Task: estimate the DFT (PBEsol) result for ZrPd2NiSi4 (zirconium palladium nickel silicide) (Pm) (+1.5% biaxial strain in the (100) plane).
Answer: average DOS within approximately ±0.2 eV of the Fermi level 0.378 states/eV per atom, total energy per atom referenced to zero strain 3.664 meV atom⁻¹ and mean biaxial stress (tension positive) 2.787 GPa

Q: What does optB88-vdW give for U3Si (I4/mcm) (+2.4% biaxial strain in the (100) plane)?
A: The average DOS within approximately ±0.2 eV of the Fermi level is 2.346 states/eV per atom.

Task: estimate the vdW-DF-C09 result for intermetallic La4Rh2Cu3Au (Cm) (+2% biaxial strain in the (001) plane).
Answer: average DOS within approximately ±0.2 eV of the Fermi level 0.632 states/eV per atom

Q: What does LDA+SOC give for intermetallic Zr3RhFe2Al3 (P-62m)?
A: The average DOS within approximately ±0.2 eV of the Fermi level is 0.787 states/eV per atom.

Q: What does SCAN+rVV10 give for intermetallic Nb4Al (Fmmm) (+0.75% uniaxial strain along [001])?
A: The average DOS within approximately ±0.2 eV of the Fermi level is 0.920 states/eV per atom.

Q: What does HSE06 hybrid DFT give for intermetallic Zr2VAu (P4/mmm)?
A: The average DOS within approximately ±0.2 eV of the Fermi level is 0.733 states/eV per atom and the average v_F is 5.459 10⁵ m/s.

Q: What does DFT (PBEsol) give for intermetallic Cu5Ni (P4/mmm)?
A: The average DOS within approximately ±0.2 eV of the Fermi level is 0.466 states/eV per atom.

Task: estimate the rev-vdW-DF2 result for 1T-NbS2 (P-3m1) (at 2 GPa).
Answer: average DOS within approximately ±0.2 eV of the Fermi level 0.565 states/eV per atom and average v_F 4.685 10⁵ m/s

Q: What does rVV10 give for S2Se2VZr (P-6m2)?
A: The average DOS within approximately ±0.2 eV of the Fermi level is 0.324 states/eV per atom, the spin polarization near E_F is 8.52 % and the largest atomic spin magnetic moment is 1.090 μB.

Q: What does r2SCAN meta-GGA give for NiFe2Se4 (nickel iron selenide) (C2/m) (-0.75% biaxial strain in the (001) plane)?
A: The average DOS within approximately ±0.2 eV of the Fermi level is 0.588 states/eV per atom, the spin polarization near E_F is 11.97 %, the largest atomic spin magnetic moment is 3.022 μB, the total energy per atom referenced to zero strain is 0.860 meV atom⁻¹ and the mean biaxial stress (tension positive) is -0.994 GPa.

Q: What does MS-PBEl give for intermetallic Au2CuSn4 (R-3m)?
A: The average DOS within approximately ±0.2 eV of the Fermi level is 0.398 states/eV per atom.

Task: estimate the DFT (PBEsol) result for B1 LaS.
Answer: average DOS within approximately ±0.2 eV of the Fermi level 0.549 states/eV per atom, average v_F 7.195 10⁵ m/s, arithmetic mean of the Voigt and Reuss shear moduli 43.34 GPa, E_VRH 112.1 GPa, elastic stiffness coefficient c11 222.1 GPa and elastic stiffness coefficient c12 24.69 GPa

Task: estimate the AM05 result for intermetallic Sr4Ag3Sn (Pmm2) (+3% biaxial strain in the (001) plane).
Answer: average DOS within approximately ±0.2 eV of the Fermi level 0.694 states/eV per atom

Q: What does HSE06 hybrid DFT give for intermetallic ZrPt6Ag (P4/mmm) (-2.4% biaxial strain in the (001) plane)?
A: The average DOS within approximately ±0.2 eV of the Fermi level is 0.549 states/eV per atom.

Q: What does optB86b-vdW+U give for MoO2PSr (P4/mmm) (at 12 GPa)?
A: The average DOS within approximately ±0.2 eV of the Fermi level is 0.292 states/eV per atom.

Q: What does r2SCAN+rVV10 give for MoPb2S4Se2 (P-3m1) (remark: doubtful)?
A: The average DOS within approximately ±0.2 eV of the Fermi level is 0.484 states/eV per atom.

Task: estimate the HSE06 hybrid DFT result for NbZrW2C4 (niobium zirconium tungsten carbide) (P2/m).
Answer: average DOS within approximately ±0.2 eV of the Fermi level 0.277 states/eV per atom

Q: What does DFT (PBEsol) give for intermetallic TaWCo3 (Cc)?
A: The average DOS within approximately ±0.2 eV of the Fermi level is 0.798 states/eV per atom.

Task: estimate the vdW-DF-cx result for B2 RuV (Pm-3m) (at 8 GPa).
Answer: average DOS within approximately ±0.2 eV of the Fermi level 1.573 states/eV per atom and average v_F 3.159 10⁵ m/s

Q: What does optB88-vdW give for PtP (platinum phosphide) (R-3m) (-4.5% biaxial strain in the (0001) plane)?
A: The average DOS within approximately ±0.2 eV of the Fermi level is 0.443 states/eV per atom and the average v_F is 7.017 10⁵ m/s.

Task: estimate the r2SCAN meta-GGA result for Mo2As3 (molybdenum arsenide) (C2/m).
Answer: average DOS within approximately ±0.2 eV of the Fermi level 0.378 states/eV per atom

Task: estimate the MGGAC result for MoMnTe4 (molybdenum manganese telluride) (P-3m1).
Answer: average DOS within approximately ±0.2 eV of the Fermi level 0.428 states/eV per atom, spin polarization near E_F 56.97 % and largest atomic spin magnetic moment 3.658 μB

Q: What does PBEsol+D3(BJ) give for CaCu2Al (P63/mmc)?
A: The average DOS within approximately ±0.2 eV of the Fermi level is 0.443 states/eV per atom.

Q: What does WC give for Ru3PtNi2 (Cmmm)?
A: The average DOS within approximately ±0.2 eV of the Fermi level is 1.621 states/eV per atom.